SnHf3N2 (P63/mmc), neutral Sn-on-Hf antisite (6-fold site), 36 atoms per supercell by HISS → electronic density of states near the Fermi level (within about 0.4 eV) 0.210 states/eV per atom
Ag2CaGeF8 (Cmmm), (010) face, slab thickness = 3.8 Å by PBEsol → EA 4.19 eV
CuBa2LiP2 (P-6m2) by PBEsol (remark: doubtful: the gap is so narrow that the bands may be inverted) → harmonic mean of the directional hole effective masses 0.197 m₀
AlCo4Mn2Ge (R-3m) by WC → electronic density of states near the Fermi level (within about 0.4 eV) 0.501 states/eV per atom, spin polarisation of the electronic states near the Fermi level 68.32 %, largest atomic spin magnetic moment 2.898 μB
L12 Ru3Nb by LDA → electronic density of states near the Fermi level (within about 0.4 eV) 1.096 states/eV per atom
VOBr2 (Immm), 2D sheet, 2-layer slab by HSE06+D3(BJ) → magnetic moment 0.25 μ_B/atom
InNiRhZr (F-43m), Ag-on-In substitution, 1/8 substitution by PBEsol → electronic density of states near the Fermi level (within about 0.4 eV) 0.762 states/eV per atom
Sn4Ge3Si3 (Cm), Bi-on-Ge substitution (site 1 of 3), 1/9 substitution by AM05 (remark: doubtful: it includes the strain energy of another functional's geometry) → energy of substitution 0.63 eV
PdIr2Ti3 (P4/mmm), neutral Pd-on-Ir antisite, 24 atoms per supercell by r2SCAN → mean radial shift ⟨Δr⟩ of the defect's first neighbours (negative if inward) 0.014 Å, maximum atomic displacement in the host lattice 0.141 Å
Sc2N (I41/amd), (001) face, slab thickness = 7.1 Å by r2SCAN → electronic density of states near the Fermi level (within about 0.2 eV) 1.188 states/eV per atom
SnSi3 (P-4m2), neutral Si monovacancy (next to 4 Si), 32-site supercell, μ_Si at the Si-rich limit by PBEsol (remark: doubtful) → E_f 3.05 eV
chalcopyrite-type SnZnSb2 by rMS-RPBEl (remark: doubtful: it includes the strain energy of another functional's geometry) → heat of formation -0.04 eV/atom
Cd4Te2SSe (Cm) by OFR2 → harmonic mean of the directional hole effective masses 0.256 m₀, excess enthalpy over a mechanical mixture of Cm Cd4S3Se and Cm Cd4Te3Se 17.87 meV per atom
ZnCdMgS3 (Imm2), (010) face, slab thickness = 7.9 Å by LDA+U → EA 4.19 eV
Sc6ZnSnN8 (P-42m), Hf substituting for Sc (site 2 of 3), 1 in 12 by r2SCAN → computed largest energy gap near the Fermi level 1.659 eV, computed energy separation between the highest filled and lowest empty states 0.000 eV
Al4AgCo2 (R-3m), (11-20) face, slab thickness = 7.0 Å by optB86b-vdW → electronic density of states near the Fermi level (within about 0.2 eV) 0.747 states/eV per atom, spin polarisation of the electronic states near the Fermi level -37.94 %, largest atomic spin magnetic moment 1.064 μB